Computed values

compound	space group	case	theory	result
Rh2AsBi	P21/c	-	r²SCAN+SOC	density of states N(E) averaged over approximately EF ± 0.4 eV 0.534 states/eV per atom
TiMo7	P2/m	neutral Mo vacancy (site 2 of 4), 32 atoms per supercell	GGA-PBEsol	density of states N(E) averaged over approximately EF ± 0.4 eV 0.724 states/eV per atom
BaCaRh2Ge2	P4mm	neutral Ge antisite on the Rh site, 24 atoms per supercell	LDA	density of states N(E) averaged over approximately EF ± 0.4 eV 0.610 states/eV per atom
Ta3Nb4N7	Amm2	Nb-site Hf (site 4 of 4), 25% Hf doping	GGA-PBEsol	density of states N(E) averaged over approximately EF ± 0.4 eV 0.251 states/eV per atom
ScTi2Ru3	P4/mmm	neutral Ti antisite on the Ru site (next to 6 Ru, 4 Sc and 4 Ti), 54 atoms per supercell	HSEsol	density of states N(E) averaged over approximately EF ± 0.4 eV 0.303 states/eV per atom
HfCoAl	P31m	-	vdW-DF-cx	density of states N(E) averaged over approximately EF ± 0.4 eV 0.707 states/eV per atom
PtPd5As	P4/mmm	As-site Ga, 1 of 4 replaced	SOGGA	density of states N(E) averaged over approximately EF ± 0.4 eV 0.937 states/eV per atom
TiV3C2P2	P3m1	-	r²SCAN	density of states N(E) averaged over approximately EF ± 0.4 eV 0.378 states/eV per atom
Pd5Si	Cmcm	-	r²SCAN+rVV10	density of states N(E) averaged over approximately EF ± 0.4 eV 0.642 states/eV per atom
Sc6BSe5	C2/m	-	HSE	density of states N(E) averaged over approximately EF ± 0.4 eV 0.362 states/eV per atom
RhCu5	R32	neutral Cu vacancy (next to 9 Cu and 3 Rh), 24 atoms per supercell	GGA-PBEsol	density of states N(E) averaged over approximately EF ± 0.4 eV 0.580 states/eV per atom
FePd2Ni	P2/m	neutral Ni-on-Pd antisite (next to 2 Fe, 4 Ni and 6 Pd), 32-atom cell	EV93	density of states N(E) averaged over approximately EF ± 0.4 eV 0.961 states/eV per atom; electron spin polarization in an energy window around EF -65.00 %; total spin magnetic moment of the cell 34.61 μ_B; largest atomic spin magnetic moment 3.094 μ_B
Si11C	P3m1	Si-site As (site 4 of 11), 9.09% As doping	r²SCAN	density of states N(E) averaged over approximately EF ± 0.4 eV 0.264 states/eV per atom
Ta3W2Mo2P7	P3m1	W-site Ti (site 1 of 2), 1 of 6 replaced	mBEEF	density of states N(E) averaged over approximately EF ± 0.4 eV 0.357 states/eV per atom
SrCuGe	P2_13	-	r²SCAN	density of states N(E) averaged over approximately EF ± 0.4 eV 0.453 states/eV per atom
Ta4SiSe8	F-43m	-	MVS	density of states N(E) averaged over approximately EF ± 0.4 eV 0.567 states/eV per atom
Zr2Ti3C5	R-3m	neutral Zr vacancy, 40 atoms per supercell	r²SCAN+SOC	density of states N(E) averaged over approximately EF ± 0.4 eV 0.263 states/eV per atom
BaLa3In2	Pmc2_1	In-site Pb (10-fold site), 1 of 8 replaced	MS-PBEl	density of states N(E) averaged over approximately EF ± 0.4 eV 1.032 states/eV per atom
GaAlNAs	Cm	-	r²SCAN	density of states N(E) averaged over approximately EF ± 0.4 eV 0.048 states/eV per atom
RhSb3Se8	R-3m	-	LDA	density of states N(E) averaged over approximately EF ± 0.4 eV 0.402 states/eV per atom
Ta3Au2	I4/mmm	neutral Au vacancy, 25 atoms per supercell	HSE	density of states N(E) averaged over approximately EF ± 0.4 eV 0.472 states/eV per atom
L21 NbRu2Al	-	Al-site Sn, 1 of 8 replaced	GGA-PBEsol	density of states N(E) averaged over approximately EF ± 0.4 eV 0.283 states/eV per atom
Hf6Al2N	Fm-3m	neutral H interstitial, 36-atom cell	HSE	density of states N(E) averaged over approximately EF ± 0.4 eV 0.585 states/eV per atom
VRuCoSi3	R3m	Cu substituting for Ru, 1 in 4	r²SCAN	density of states N(E) averaged over approximately EF ± 0.4 eV 0.545 states/eV per atom